Simulation summary

Bi2ZnMnO6 (space group R3)
functional: r2SCAN+U shifted to the HSE06 gap
calculated onset–gap separation (E_onset − E_gap): 0.20 eV
photon energy at which the direct absorption coefficient reaches 10 μm⁻¹: 3.44 eV
coefficient of direct absorption for 589 nm light: 0.00 per μm
ideal solar cell efficiency η (thickness L = 0.5 μm, direct absorption): 7.6 %

rubidium hexabromostannate(IV) (space group I4/m)
functional: r2SCAN+rVV10 shifted to the HSE06 gap
calculated onset–gap separation (E_onset − E_gap): 0.50 eV
photon energy at which the direct absorption coefficient reaches 10 μm⁻¹: 3.63 eV
coefficient of direct absorption for 589 nm light: 0.00 per μm
ideal solar cell efficiency η (thickness L = 0.5 μm, direct absorption): 6.6 %

Rb2Li2PaS4 (space group C2/m)
functional: r2SCAN+rVV10 shifted to the HSE06 gap
calculated onset–gap separation (E_onset − E_gap): 0.33 eV
photon energy at which the direct absorption coefficient reaches 10 μm⁻¹: 4.91 eV
coefficient of direct absorption for 589 nm light: 0.00 per μm
ideal solar cell efficiency η (thickness L = 0.5 μm, direct absorption): 8.1 %

Ag5Hg4P8Cl5 (space group C2/m)
functional: r2SCAN shifted to the HSE06 gap
calculated onset–gap separation (E_onset − E_gap): 0.59 eV
photon energy at which the direct absorption coefficient reaches 10 μm⁻¹: 3.05 eV
coefficient of direct absorption for 589 nm light: 0.00 per μm
ideal solar cell efficiency η (thickness L = 0.5 μm, direct absorption): 9.7 %

TiP2S6 (space group P42/m)
functional: r2SCAN shifted to the HSE06 gap
calculated onset–gap separation (E_onset − E_gap): 0.14 eV
photon energy at which the direct absorption coefficient reaches 10 μm⁻¹: 2.12 eV
coefficient of direct absorption for 589 nm light: 8.0 per μm
ideal solar cell efficiency η (thickness L = 0.5 μm, direct absorption): 20.7 %

Ag2SiSe3 (space group P21/c)
functional: r2SCAN shifted to the HSE06 gap
calculated onset–gap separation (E_onset − E_gap): 0.37 eV
photon energy at which the direct absorption coefficient reaches 10 μm⁻¹: 3.08 eV
coefficient of direct absorption for 589 nm light: 1.5 per μm
ideal solar cell efficiency η (thickness L = 0.5 μm, direct absorption): 17.0 %

RePO5 (space group C2/c)
functional: r2SCAN shifted to the HSE06 gap
calculated onset–gap separation (E_onset − E_gap): 0.08 eV
photon energy at which the direct absorption coefficient reaches 10 μm⁻¹: 1.18 eV
ideal solar cell efficiency η (thickness L = 0.5 μm, direct absorption): 30.3 %

Na2CaMgSb2 (space group Pmc21)
functional: r2SCAN+rVV10 shifted to the HSE06 gap
calculated onset–gap separation (E_onset − E_gap): 0.30 eV
photon energy at which the direct absorption coefficient reaches 10 μm⁻¹: 2.43 eV
coefficient of direct absorption for 589 nm light: 2.3 per μm
ideal solar cell efficiency η (thickness L = 0.5 μm, direct absorption): 24.0 %